MoI2(ads) → MoI(ads) + I(ads) on the Mo(110) surface was studied in rev-vdW-DF2, where its Mo-I distance in the transition state (breaking bond) equals 3.89 Å, its magnitude of the transition state's imaginary frequency (rigid slab) equals 41 cm-1, its net Bader charge on the adsorbate in the transition state equals -0.76 e and its zero-point correction to the forward barrier equals 0.00 eV.
the surface reaction MoNI2(ads) → MoNI(ads) + I(ads) on the Mo/N-terminated (001) plane of β-Mo2N was studied in rev-vdW-DF2 (remark: the saddle has no imaginary mode on a rigid slab), where its Mo-I distance in the transition state (breaking bond) equals 3.30 Å, its net Bader charge on the adsorbate in the transition state equals -1.23 e and its zero-point correction to the forward barrier equals 0.00 eV.
the reaction MoI2* + H* → MoI* + HI* on Si-terminated hexagonal MoSi2(10-11) was studied in rev-vdW-DF2 (remark: the saddle is only one stage's, and another may be higher; DFT didn't follow the whole path), where its Mo-I distance in the transition state (breaking bond) equals 3.59 Å, its I-H distance in the transition state (forming bond) equals 1.69 Å, its magnitude of the transition state's imaginary frequency (rigid slab) equals 20 cm-1, its net Bader charge on the adsorbate in the transition state equals -0.16 e and its zero-point correction to the forward barrier equals -0.04 eV.